| crystal | system | functional | remark | substitutional energy [eV] |
|---|---|---|---|---|
| CaIrO3-type MgSiO3 | Ag-on-Si substitution, site fraction 1/6 | AM05 | doubtful: it includes the strain energy of another functional's geometry | 9.73 |